Task: estimate the DFT (PBE) result for rhombohedral Hf5CN4 (No. 166).
Answer: density of states within about 0.2 eV of the Fermi level 0.307 states/eV per atom

In experiments on Fe0.5Ni0.5 (alloy, Fm-3m), the ordered moment is 2.54 μB (single crystal, for Fe, 300 K, disordered, neutron scattering).
Task: estimate the DFT (PBEsol) result for cubic NiFe (No. 221).
Answer: density of states within about 0.2 eV of the Fermi level 1.565 states/eV per atom, spin polarisation near the Fermi level -82.53 %, largest spin moment on one atom 2.683 μB and energy relative to the P4/mmm structure 162.1 meV/atom

Task: estimate the DFT (PBE) result for TiMoRu2 (P4/mmm).
Answer: density of states within about 0.2 eV of the Fermi level 0.732 states/eV per atom and mean Fermi velocity 4.532 10⁵ m/s

Task: estimate the DFT (PBEsol) result for Zn2PbSn (Pm) (-2% biaxial strain in the (001) plane).
Answer: density of states within about 0.2 eV of the Fermi level 0.410 states/eV per atom and mean Fermi velocity 11.02 10⁵ m/s